hexagonal La2O3, C atom occupying a La lattice site (C(La)), net spin moment: 1 μB for charge -2, 2 μB for charge -3, metastable defect configuration for charge -2 by HSE06 (remark: one charge is never the lowest (negative U); the same atoms are lower as another defect; such values missed their lab check) → relaxation energy (charge -2, from the geometry of charge -3) 1.30 eV, relaxation energy (charge -3, from the geometry of charge -2) 1.21 eV
GaInO4Zn [No. 10], Li-Sn pair (Li(Zn)–Sn(In)), ordered-cation cell, In site, coordination number 6 (O), d_avg = 2.19 Å, M = 2 μB (q = +2), M = 1 μB (q = +1) by DD-r2SCAN (remark: the pair isn't bound at some charges; from an extrapolated curve; such values missed their lab check) → relaxation energy (charge +2, from the geometry of charge +1) 1.05 eV, Huang Rhys factor (charge +2, from the geometry of charge +1) 31
4H-CSi, Ge-S pair (Ge(Si)–S(C)), hh configuration (C at an h site, Si at an h site), magnetic moment 0 μB in charge state +2 and 1 μB in charge state +1 by HISS (remark: the pair isn't bound at some charges; from an extrapolated curve; such values missed their lab check) → relaxation energy (charge +1, from the geometry of charge +2) 0.53 eV, Huang Rhys factor (charge +1, from the geometry of charge +2) 11
zincblende BP, Cr atom occupying a B lattice site (Cr(B)) by r2SCAN with HSE06 band edges (remark: unreliable, as a larger cell changes the relaxation energy greatly; this method missed its lab check on levels) → relaxation energy (hole capture at charge 0) 0.31 eV